{"formula": "Ag2MnSnBr6", "sg": "R-3", "xc": "HSE", "calculated band-gap energy [eV]": 3.44}
{"formula": "SrLa3Ru", "sg": "Cmmm", "xc": "r²SCAN", "mean atoms-in-molecules (AIM) basin volume for Sr [Å^3]": 31.7, "mean atoms-in-molecules (AIM) basin volume for La [Å^3]": 41.2, "mean atoms-in-molecules (AIM) basin volume for Ru [Å^3]": 34.7}
{"formula": "HfCu2Zn", "sg": "Fm-3m", "xc": "r²SCAN", "N(EF) including spin-orbit coupling [per eV per atom]": 0.32, "cohesive energy with SOC [eV per atom]": 4.03}
{"formula": "La3YTi4O14", "sg": "R-3m", "xc": "r2SCAN shifted to the HSE06 gap", "refractive index for 589 nm light polarised normal to the c axis": 2.29, "refractive index nc at 589 nm": 2.28}